First-principles data

Crystal & Symmetry & Method & DFT energy gap change ΔE$_{g}$ (initial phase → chalcopyrite) [eV] & Volumetric change ΔV/V upon conversion to the chalcopyrite-type phase [%] \\
\hline
delafossite CuInO2 & R-3m & the relaxation of a second structure type (r2SCAN) & -0.68 & 1.1 \\